| Crystal | Space group | System | Functional | Remark | Surface energy per unit area [J m⁻²] |
|---|---|---|---|---|---|
| VGeO₄(110) surface | I4₁md, No. 109 | t_film = 4.4 Å | HSE06 hybrid DFT | - | 1.0 |
| PdNb₆Ta₅(001) surface | Immm, No. 71 | t_film = 13.7 Å | HSE06 hybrid DFT | doubtful: it includes the strain energy of another functional's geometry | 2.8 |
| Sc5Al3 | I4/mmm | (100) surface, 6.5 Å film | PET-OMat-S (machine-learned potential) | - | 1.1 |
| Pd₂P(111) surface | Fm-3m, No. 225 | t_film = 16.3 Å | PET-OMat-S (machine-learned potential) | - | 0.6 |
| PdRb₂F₆(111) surface | Fm-3m, No. 225 | t_film = 9.9 Å | r2SCAN+D3(BJ)-ATM | - | 0.2 |
| Cu₃Ti(10-10) surface | P6₃/mmc, No. 194 | t_film = 9.2 Å | DFT (PBEsol) | - | 1.7 |
| Mo₄NbTa₂Ti(11-20) surface | R-3m, No. 166 | t_film = 11.3 Å | r2SCAN+SOC | doubtful: it includes the strain energy of another functional's geometry | 2.7 |
| BiAgSr₂(110) surface | Fm-3m, No. 225 | t_film = 5.6 Å | HSE12s | doubtful: it includes the strain energy of another functional's geometry | 0.5 |
| NaNiO₂ (sodium nickel oxide) | P2₁/c, No. 14 | (010) slab, t_film = 13.5 Å | r2SCAN+rVV10 | - | 1.4 |
| Sc2RuIr | Fm-3m | (110) surface, 4.5 Å film | DFT-LDA | doubtful: it includes the strain energy of another functional's geometry | 2.2 |
| Zr₂HfN(11-20) surface | R-3m, No. 166 | t_film = 4.8 Å | DFT-LDA | doubtful: it includes the strain energy of another functional's geometry | 2.3 |
| TlLiSe₂(110) surface | I-42d, No. 122 | t_film = 10.5 Å | vdW-DF3-opt1 | doubtful: it includes the strain energy of another functional's geometry | 0.4 |
| Cu₂Ag₃(110) surface | P4mm, No. 99 | t_film = 8.1 Å | DFT (PBEsol) | - | 1.3 |
| Ca₂SnO₄ (calcium orthostannate) | Pbam, No. 55 | (100) slab, t_film = 14.3 Å | rigid-ion Morse (force field) | - | 1.7 |
| TiWO₄(100) surface | P2₁2₁2, No. 18 | t_film = 4.6 Å | SevenNet-l3i5 (machine-learned potential) | - | 1.2 |
| Cu₅Rh(110) surface | P4/mmm, No. 123 | t_film = 5.5 Å | DFT (PBEsol) | - | 2.0 |
| CrAsSe | P213 | (001) surface, 6.0 Å film | DFT (PBEsol) | - | 0.7 |
| Na₂CsH₃(100) surface | Immm, No. 71 | t_film = 8.2 Å | mBEEF | doubtful: it includes the strain energy of another functional's geometry | 0.3 |
| Mg2Y3In | P-3m1 | (11-20) surface, 10.6 Å film | HSE06 hybrid DFT | doubtful: it includes the strain energy of another functional's geometry | 1.1 |
| ordered Hf₀.₇₅Zr₀.₂₅C(110) surface | P4/mmm, No. 123 | t_film = 9.2 Å | HISS | doubtful: it includes the strain energy of another functional's geometry | 1.9 |
| AlAgCo₂(11-20) surface | P-6m2, No. 187 | t_film = 8.0 Å | HISS | doubtful: it includes the strain energy of another functional's geometry | 1.5 |
| Bi3Sb2Te2 | C2/m | (100) surface, 14.4 Å film | BEEF-vdW | doubtful: it includes the strain energy of another functional's geometry | 0.2 |
| Zn₂Ag₂TeO₆(010) surface | C2/m, No. 12 | t_film = 4.6 Å | DFT (PBEsol) | - | 0.6 |
| NiZr₂S₄(010) surface | Cm, No. 8 | t_film = 9.1 Å | HSE06 hybrid DFT | - | 0.9 |